Computed values

GaAs (F$\bar{4}$3m), cleavage fracture along a (110) sheet of H_i defects, H areal density 4.4 nm⁻² or 1 per 2D primitive cell, no net charge, interplanar spacing 2.00 Å at the cut, both faces Ga/As-terminated, H left on the relaxed surface after cleavage / r²SCAN (remark: may be a surface state) / depth of the highest filled level below the vacuum level (of the face with H): 5.36 eV